Simulation summary

formula  case  functional  remark  ¹⁷O quadrupolar coupling constant C_Q [MHz]
low-density a-InGaZnO4 (ρ = 4.75 g/cm³)  O atom (bonded to 1 In and 2 Ga; 2.97 Å from the defect) at an O vacancy holding one H (charge -1; as H on metal; the missing O was bonded to 3 In; nearest metals In at 2.0 Å, In at 2.2 Å, In at 2.3 Å, Ga at 3.2 Å and Zn at 3.6 Å)  HSE06 on r²SCAN geometries  such values missed their lab check; a learned potential made the glass; it may ionize in a larger cell; metals trap two of the electrons, and in HSE06 such forms are almost never as stable as charge +1  6.70